Task: estimate the PET-OMat-S+D3(BJ) (machine-learned potential) result for SnRb2Br5Cl [I4mm].
Answer: largest normal-mode wavenumber at the simulation cell's Brillouin-zone center 267.7 cm^-1 and mixing energy relative to Rb2SnBr6 and Rb2SnCl6 in the Fm-3m structure 2.691 meV per atom

Task: estimate the PBEsol result for K2Ge2F4ICl [Pm].
Answer: largest normal-mode wavenumber at the simulation cell's Brillouin-zone center 524.9 cm^-1 and mixing energy relative to KGeF2Cl and KGeF2I in the P21/m structure 14.52 meV per atom